Simulation summary

Q: What does r²SCAN give for Ga3 Ru4 Ta1 (I4/mmm, tetragonal)?
A: The nearest neighbours (Ru–Ga) is 2.59 Å and the nearest neighbours (Ta–Ru) is 2.66 Å.

Q: What does r²SCAN+rVV10 give for C<sub>6</sub>H<sub>10</sub>N<sub>3</sub>O<sub>11</sub>P<sub>2</sub>Tb (C2/c, monoclinic)?
A: The nearest neighbours (O–H) is 0.98 Å, the nearest neighbours (C–H) is 1.09 Å, the nearest neighbours (O–N) is 1.23 Å, the nearest neighbours (C–O) is 1.24 Å, the nearest neighbours (C–N) is 1.33 Å and the nearest neighbours (P–O) is 1.50 Å.